{"formula": "SiCl adsorbed on Ir(111)", "xc": "rev-vdW-DF2", "shortest bond from adsorbate Si to surface Ir [Å]": 2.33, "Si-Cl bond length within the adsorbate [Å]": 2.04}